MACE-MPA-0 (machine-learned potential) predicts that the (110) surface plane of Hg2As3Br (space group C2/c) (thickness t = 12.1 Å) has a surface energy σ of 0.16 J/m2. HISS predicts that the (010) surface plane of SrAuSbSe3 (space group P21/m) (thickness t = 6.0 Å) (remark: doubtful: it includes the strain energy of another functional's geometry) has a surface energy σ of 0.42 J/m2. vdW-DF predicts that the (110) surface plane of CrMnAl2 (space group P4mm) (thickness t = 10.2 Å) (remark: doubtful: it includes the strain energy of another functional's geometry) has a surface energy σ of 1.70 J/m2. rMS-RPBEl gives the (100) surface plane of Mg2Rh2Al (space group P4/mbm) (thickness t = 6.3 Å) (remark: doubtful: it includes the strain energy of another functional's geometry) a surface energy σ of 1.86 J/m2. PBEsol gives the (110) surface of CaYPt2 (space group Fm-3m) (7.3 Å film) a surface energy σ of 1.06 J/m2. HSE06 gives the (001) surface plane of LuSn2 (space group Cmcm) (thickness t = 10.6 Å) (remark: doubtful: it includes the strain energy of another functional's geometry) a surface energy σ of 0.98 J/m2. PBEsol gives the (110) surface plane of BaCa4Zn (space group P4/mmm) (thickness t = 5.4 Å) a surface energy σ of 0.49 J/m2. r2SCAN gives the (100) surface plane of CaZnPtGe2 (space group I-4m2) (thickness t = 8.3 Å) a surface energy σ of 0.95 J/m2. MACE-MPA-0 (machine-learned potential) gives the (100) surface plane of K2HOBr (space group P21/m) (thickness t = 19.0 Å) a surface energy σ of 0.23 J/m2. r2SCAN gives the (0001) surface plane of SrHg3 (space group P63/mmc) (thickness t = 5.1 Å) a surface energy σ of 0.51 J/m2. LDA predicts that the (001) surface plane of ZrAgAl (space group Cmcm) (thickness t = 10.8 Å) (remark: doubtful: it includes the strain energy of another functional's geometry) has a surface energy σ of 1.76 J/m2. PBEsol gives the (100) surface of KLi2F3 (space group I4/mmm) (9.4 Å film) a surface energy σ of 0.42 J/m2. r2SCAN+D3(BJ)-ATM gives the (100) surface plane of Nb4W5 (space group I4/mmm) (thickness t = 19.2 Å) a surface energy σ of 4.06 J/m2. HSE06 gives the (110) surface plane of Ba4CuZn (space group P4/mmm) (thickness t = 11.3 Å) (remark: doubtful: it includes the strain energy of another functional's geometry) a surface energy σ of 0.34 J/m2. PET-OMat-S (machine-learned potential) gives the (100) surface plane of Cs2TeCl4Br2 (space group I4/mmm) (thickness t = 7.5 Å) a surface energy σ of 0.05 J/m2. PET-MAD-S 1.6 (machine-learned potential) predicts that the (001) surface of Hf5TaRu6 (space group Immm) (6.8 Å film) has a surface energy σ of 2.46 J/m2.